Computed values

[DFT-r2SCAN] monoclinic Ir-Ni compound IrNi5 [C2/m, No. 12], (100) surface plane, 15.0 Å film (remark: doubtful): vacuum work function = 4.51 eV
[DFT-HSE06] hexagonal tantalum manganese germanide TaMnGe [P-62m, No. 189], (10-10) surface plane, 16.7 Å film (remark: doubtful): vacuum work function = 4.20 eV
[HLE17] orthorhombic W-Rh compound WRh3 [Pmmn, No. 59], (100) surface plane, 6.5 Å film: vacuum work function = 5.46 eV
[DFT-PBEsol] ZrWSi, (001) film, about 8 Å thick (on the ordered crystal's own axes), with Hf for the outermost Zr: vacuum work function = 4.40 eV
[DFT-r2SCAN] hexagonal HfZrSbAs [P-6m2, No. 187], (11-20) surface plane, 5.8 Å film: vacuum work function = 4.11 eV
[DFT-PBEsol] Sc5AuAl4 [P4/mmm], (110) surface, 9.5 Å film: vacuum work function = 3.64 eV
[TPSS] orthorhombic PtGeTe [Pca21, No. 29], (010) surface plane, 12.6 Å film: vacuum work function = 4.93 eV
[DFT-PBEsol] Ti-Cu compound TiCu2, slab model of the (10-10) surface, about 7 Å thick, with Ag for the outermost Cu: vacuum work function = 4.65 eV